First-principles data

Task: estimate the r2SCAN+rVV10//rev-vdW-DF2 result for CH3NC(CH3)(O)NCH3(a) → CH3NC(CH3)O(a) + CH3N(a) on the iridium (111) surface (remark: not checked against measurements).
Answer: reaction energy (each species adsorbed separately) -1.84 eV

Q: What does optB88-vdW//rev-vdW-DF2 give for the reaction Ti(CH2)(CH3)Cp2* → Ti(CH3)Cp2* + CH2* on Si-terminated C54-TiSi2(111) (remark: this method puts whole depositions too far uphill)?
A: The reaction energy (each species adsorbed separately) is 0.06 eV.

Q: What does r2SCAN+rVV10 give for the reaction [C6H5N]H* + AlEt3 → [C6H5N]AlEt2* + C2H6 (AlEt3 = triethylaluminium) at a full inhibitor layer of aniline (bound by aniline → C6H6N* + ½ H2; 1.9 per nm²) on clean (0001) facet of Ru (cell footprint 1.57 nm²) (remark: not checked against measurements)?
A: The reaction energy (from the separated reactants to the adsorbed products) is -1.88 eV and the reaction energy (from the separated reactants to the separated products) is -2.56 eV.

Task: estimate the rev-vdW-DF2//r2SCAN+rVV10 result for the reaction butanal → C4H7O* + H* (by C-H scission) on bare W(110) (1.13 nm² cell) (remark: not checked against measurements).
Answer: reaction energy (from the separated reactants to the adsorbed products, with the surface annealed) -2.65 eV

Q: What does r2SCAN+rVV10 give for the reaction O-[C4H12NSi]* + HfCp(NMe2)3 → O-Hf(C5H5)(NMe2)2* + [C4H12NSi]NMe2 (HfCp(NMe2)3 = (cyclopentadienyl)tris(dimethylamido)hafnium) at a full inhibitor layer of bis(dimethylamino)dimethylsilane (bound by SiMe2(NMe2)2 + H* → SiC4H12N* + C2H7N; 1.7 per nm²) on amorphous HfO2 with 6.7 OH per nm² (1.19 nm² cell) (remark: not checked against measurements; one patch of a glass that a learned potential made; other bonds change too)?
A: The reaction energy (from the separated reactants to the adsorbed products) is -0.27 eV and the reaction energy (from the separated reactants to the separated products) is -0.02 eV.

Task: estimate the RPBE//rev-vdW-DF2 result for the reaction Mo(PF3)4* → Mo(PF3)3* + PF3* on Si-terminated Mo3Si(110) (remark: this method puts whole depositions too far uphill).
Answer: reaction energy (each species adsorbed separately) -1.11 eV

Q: What does HSE06-D3(BJ)//r2SCAN+rVV10 give for the reaction Ru(tmm)(CO)3 → Ru(tmm)(CO)2* + CO (Ru(tmm)(CO)3 = tricarbonyl(trimethylenemethane)ruthenium) on a-Ta2O5 (4.7 OH/nm²) (cell footprint 1.27 nm²) (remark: not checked against measurements; one patch of a glass that a learned potential made; the slab has a lower form)?
A: The reaction energy (from the separated reactants to the adsorbed products) is 0.01 eV, the reaction energy (from the separated reactants to the separated products) is 0.31 eV and the desorption energy of the gaseous product is 0.30 eV.

Q: What does ωB97M-V//r2SCAN+rVV10 give for the reaction PhCOOH → C7H5O2* + H* (by O-H scission, opening one of the surface's Si-O bonds; PhCOOH = benzoic acid) on amorphous SiO2 with a methylated surface, used as a model of SiOCH, having 2.8 Si-CH3 and 1.4 OH per square nanometer (cell footprint 1.45 nm²) (remark: not checked against measurements; one patch of a glass that a learned potential made; the slab may have a lower form)?
A: The reaction energy (from the separated reactants to the adsorbed products) is -0.01 eV.

Q: What does rev-vdW-DF2 give for CH3CH2CH3* → CH3CH2CH2* + H* on N/Ti-terminated TiN(100) (remark: not checked against measurements)?
A: The reaction energy (each species adsorbed separately) is 1.10 eV.

Task: estimate the optB88-vdW//rev-vdW-DF2 result for CHC(a) → C2(a) + H(a) on the Si-terminated (112) face of the tetragonal polymorph of MoSi2 (remark: not checked against measurements).
Answer: reaction energy (each species adsorbed separately) 1.02 eV

Task: estimate the r2SCAN+rVV10//rev-vdW-DF2 result for the reaction MoH2(Cp)* → MoH(Cp)* + H* on Mo(321) (remark: this method puts whole depositions too far uphill).
Answer: reaction energy (each species adsorbed separately) -0.17 eV

Q: What does optB88-vdW//r2SCAN+rVV10 give for the reaction N-H* + Hf(NMe2)4 → N-Hf(NMe2)3* + HNMe2 (Hf(NMe2)4 = tetrakis(dimethylamido)hafnium) at a full inhibitor layer of HCOOH (bound by HCOOH + NH2* → CHO2* + NH3; 4.3 per nm²), less one molecule per cell, on amorphous Si3N4 with surface densities of 4.3 NH2 and 4.3 NH per nm² (cell footprint 1.16 nm²) (remark: not checked against measurements; its edge-sharing tetrahedra may be unusually reactive; one patch of a glass that a learned potential made; other bonds change too; the separated products may be too high; the slab has a lower form)?
A: The reaction energy (from the separated reactants to the separated products) is -1.86 eV.